First-principles data

formula  symmetry  theory  remark  total-energy difference E − E_Cmme [meV/atom]
TiMo  R-3m  GGA-PBEsol  doubtful: it includes the strain energy of another functional's geometry  204.1
SnIn  No. 221  revPBE  doubtful  23.49
Fe2Ni  P-3m1  MACE-MPA-0 (machine-learned potential)  -  51.68
LiCuO  Cmcm  GGA-PBEsol  -  -40.37